Computed values

[r²SCAN-D4//ωB97X-D3(BJ)] the gas-phase dissociative electron attachment e⁻ + TeHI → TeH⁻ + I (remark: not checked against measurements): thermochemical onset at 0 K = -0.41 eV
[PBE0-D3(BJ)//ωB97X-D3(BJ)] the gas-phase dissociative ionization e⁻ + Y(NH2) → Y + NH2⁺ + 2 e⁻ (remark: not checked against measurements; an atom's spin-orbit lowering may be too small): thermochemical onset at 0 K = 15.24 eV
[r²SCAN-D4//ωB97X-D3(BJ)] the gas-phase dissociative electron attachment e⁻ + AgCl(CNMe) → Ag(CNMe) + Cl⁻, CNMe: methyl isocyanide (remark: not checked against measurements): thermochemical onset at 0 K = 1.02 eV
[r²SCAN-D4//ωB97X-D3(BJ)] the gas-phase dissociative electron attachment e⁻ + SbOCl → SbO⁻ + Cl (remark: not checked against measurements): thermochemical onset at 0 K = 1.84 eV
[ωB97M-V//ωB97X-D3(BJ)] gas-phase dissociative ionization e⁻ + Hf(NH2)(NMe2)3 → Hf(NH2)(NMe2)2⁺ + NMe2 + 2 e⁻ (remark: not checked against measurements): thermochemical onset at 0 K = 9.52 eV
[PBE0-D3(BJ)//ωB97X-D3(BJ)] reaction CF2ClI(g) + e⁻ → CF2I⁻(g) + Cl(g) (remark: not checked against measurements): thermochemical onset at 0 K = 1.04 eV
[B2GP-PLYP-D3(BJ)//ωB97X-D3(BJ)] the gas-phase dissociative electron attachment e⁻ + TaClBr3 → TaClBr2 + Br⁻ (remark: not checked against measurements; a ground state's spin is unsure): thermochemical onset at 0 K = 0.72 eV
[ωB97M-V//ωB97X-D3(BJ)] dissociative electron attachment to gas-phase SiClBr3 yielding Cl⁻ and SiBr3 (remark: not checked against measurements): thermochemical onset at 0 K = 0.98 eV
[PBE0-D3(BJ)//ωB97X-D3(BJ)] ionizing collision of an electron with a free SiCl3(OCH2CF3) molecule producing SiCl2(OCH2CF3) + Cl⁺ + 2e (remark: not checked against measurements): thermochemical onset at 0 K = 17.64 eV
[PBE0-D3(BJ)//ωB97X-D3(BJ)] the gas-phase dissociative electron attachment e⁻ + PtS2 → PtS⁻ + S (remark: not checked against measurements): thermochemical onset at 0 K = 1.38 eV
[r²SCAN-D4//ωB97X-D3(BJ)] gas-phase ion-pair dissociation e⁻ + GaBr2I → GaBr2⁺ + I⁻ + e⁻ (remark: not checked against measurements): thermochemical onset at 0 K = 7.75 eV
[ωB97M-V//ωB97X-D3(BJ)] gas-phase ion-pair formation e⁻ + GaMe2(NMe3) → GaMe(NMe3)⁺ + CH3⁻ + e⁻ (remark: not checked against measurements): thermochemical onset at 0 K = 7.99 eV